Simulation summary

At the r2SCAN+D3(BJ)-ATM level, the (100) surface of Sr2Cu2ZnO2S2 in I4/mmm (7.9 Å film) shows an ionization energy of 4.18 eV.
At the MS1 level, tetragonal cerium dicarbide (110) in I4/mmm, no. 139 (10.5 Å slab) (remark: doubtful: it includes the strain energy of another functional's geometry) shows a surface energy of 0.70 J/m2.
At the LDA level, Tl2ZrBr6 in R-3 shows a mean electronic relative permittivity of 5.001 and a long-wavelength refractive index (mean over directions) of 2.236.
At the r²SCAN level, AgBa2O4 (001) in I4/mmm, no. 139 (12.9 Å slab) shows a density of states within about 0.2 eV of the Fermi level of 0.144 states/eV per atom.
At the PBEsol level, Zn substituting for Al in MnFe2Al in I4/mmm (1 in 8) (remark: doubtful: the moment doesn't fit the electron count, so bands are partly filled on this k-mesh) shows a net spin moment of the cell of 0.549 μB and a largest spin moment on one atom of 2.161 μB.
At the PET-OMAD-S (machine-learned potential) level, a Hf-for-In substitution (site 2 of 2) in GaIn2As3 in R3, no. 146 (substitution level 1/8) shows a substitution energy of 0.01 eV.
According to PBEsol+SOC, CoTa5 (100) in C2/m, no. 12 (4.8 Å slab) has a net magnetic moment of 0.25 μB/atom.
At the LDA level, the (100) surface of Ir2Co4Pt in Imm2 (3.9 Å film) shows a density of states within about 0.2 eV of the Fermi level of 1.781 states/eV per atom, a spin polarisation near the Fermi level of -29.53 % and a largest spin moment on one atom of 1.810 μB.